compound; space group; system; functional; result; lab value
ordered Sc0.25Al0.25In0.5N; P2/m, monoclinic; Sn incorporated on the In sublattice (SnIn) (site 2 of 2), 1 in every 8, with -1% equibiaxial strain parallel to (001) in the ordered crystal's frame; r2SCAN; ΔE_sub 1.6 eV; -
hexagonal close-packed Mg (0001) surface; -; film thickness 15.4 Å; LDA; theoretical VBM–CBM gap 0.0 eV; bulk Mg (hex, P63/mmc): band gap 0 eV (a metal, no gap)